Task: estimate the r²SCAN ΔSCF on r²SCAN+rVV10 geometries result for a Zr atom (in C5H6OZr; bonded to O and 5 C, and to 3 O of the surface) of the adsorbed product of the step (O)2Zr(C5H5)(NMe2)* + H2O → (O)2Zr(C5H5)(OH)* + HNMe2 (earlier: ZrCp(NMe2)3 binds at O-H and loses NMe2 as HNMe2, then the grafted group loses NMe2 as HNMe2 to another O-H) on hydroxyl-covered monoclinic ZrO2(-111) with a bridging OH density of 4.5 × 10¹⁴ cm⁻² (coverage 0.75 × 10¹⁴ cm⁻²) (remark: its lab check passed, but had no case like this; its calibration, in a metal, may not carry over; the product may have lower forms; less sure for a transition metal in a compound).
Answer: core-level Zr 3d5/2 binding energy (from the vacuum level of the adsorbate-free surface, calibrated to one measured line) 185.85 eV